First-principles data

Within HSE, B on Ga's site next to O on As's site in zinc-blende GaAs (space group F-43m) (charge 0, spin 1/2, about C3v symmetry, nucleus: Ga with 4 As at 2.46 Å, 7.62 Å from the atom with the most spin, mean of 3 alike) (remark: this charge is never the stable one; the isotropic part lacks core polarization) is found to have a gallium-69 hyperfine parameter along the principal axis of weakest coupling of 23.9 MHz, a gallium-69 hyperfine parameter along the principal axis of second-strongest coupling of 24.5 MHz and a gallium-69 hyperfine parameter along the principal axis of strongest coupling of 27.4 MHz.
Within HSE, a complex of Mn replacing Ga and an interstitial Li atom (Mn(Ga)–Li(i)) in wurtzite GaN (space group P6_3mc) (charge +1, spin 2, about C1 symmetry, nucleus: Ga with 4 N at 1.93 to 1.96 Å, 3.01 Å from the atom with the most spin) (remark: the isotropic part lacks core polarization) is found to have a gallium-69 hyperfine parameter along the principal axis of weakest coupling of 12.7 MHz, a gallium-69 hyperfine parameter along the principal axis of second-strongest coupling of 13.5 MHz and a gallium-69 hyperfine parameter along the principal axis of strongest coupling of 16.3 MHz.
An interstitial C atom (C(i)) in monoclinic Ga2O3 (charge +1, spin 1/2, about C1 symmetry, nucleus: Ga with 6 O at 1.92 to 2.14 Å, 4.58 Å from the atom with the most spin) was studied in HSE (remark: this charge is never the stable one; the isotropic part lacks core polarization), where its gallium-69 hyperfine parameter along the principal axis of weakest coupling equals 48.6 MHz, its gallium-69 hyperfine parameter along the principal axis of second-strongest coupling equals 48.7 MHz and its gallium-69 hyperfine parameter along the principal axis of strongest coupling equals 54.0 MHz.